First-principles data

According to r²SCAN+rVV10 on rescaled PBEsol geometries, the (113) surface of titanium(III) nitride in Fm-3m (unreconstructed step, vicinal (111) with Ti-terminated terraces, lowest-energy edge in PBEsol at midway chemical potentials, least-coordinated atom N (3 neighbours), 1.3 extra N atoms per period compared with bulk and terraces) (remark: not checked against measurements) has a surface energy (chemical potentials midway between the pure elements' limits) of 2.65 J/m2.
According to r²SCAN+rVV10, a free-standing HfO2 slab (parent phase: tetragonal P42/nmc, orientation: (100), cation layers: 8) (O exchanged for NH on both surfaces at 1 per 37 Å² each, indexed to lattice parameters 3.6, 3.6 and 5.2 Å) (remark: not checked against measurements; it may have no barrier to the lower form; only metastable) has a surface energy (mean of both faces, relative to the crystal and free NH3 and H2O at 0 K) of 2.37 J/m2 and an energy above the lowest structure found for this film of 59 meV per cation.
At the one-shot HSE06 on r²SCAN+rVV10 orbitals and geometries level, anatase TiO2 (100) (bulk I41/amd, free-standing slab, 8 cation layers) (2×1 in-plane cell, uptake of 4 NH3 per face per 72 Å²) (remark: not checked against measurements) shows a surface energy (mean of both faces, relative to the crystal and free NH3 at 0 K) of 0.15 J/m2 and an energy change from the bare film (per NH3 taken up, negative if favorable) of -0.609 eV.
At the PBEsol on r²SCAN+rVV10 geometries level, a free-standing (010) film of 6 cation layers cut from antipolar orthorhombic (Pbca) Hf0.5Zr0.5O2 (indexed on a 10.0 × 5.2 × 5.1 Å cell, Hf and Zr in alternate planes, with 2 HF taken up on each face per 51 Å² cell) (remark: not checked against measurements) shows a surface energy (mean of both faces, relative to the crystal and free HF at 0 K) of 0.13 J/m2, an energy relative to the bulk monoclinic (P21/c) phase and free HF at 0 K of 76.3 meV per cation and an energy of the crystal that it was cut from relative to the bulk monoclinic (P21/c) phase of 40.9 meV per cation.
At the one-shot HSE06 on r²SCAN+rVV10 orbitals and geometries level, an unsupported (201) nanosheet comprising 12 cationic layers of antipolar Pbca-ZrO2 (clean slab, indexed to a 10.1 × 5.3 × 5.1 Å bulk cell) (remark: not checked against measurements) shows a surface energy (mean of both faces) of 1.44 J/m2, an energy relative to the bulk monoclinic (P21/c) phase of 336.9 meV per cation and an energy of the crystal that it was cut from relative to the bulk monoclinic (P21/c) phase of 54.5 meV per cation.
At the LDA on rescaled PBEsol geometries level, the (210) surface of elemental rhodium in Fm-3m (vicinal to (110), no surface reconstruction) (remark: not checked against measurements) shows a surface energy of 3.26 J/m2.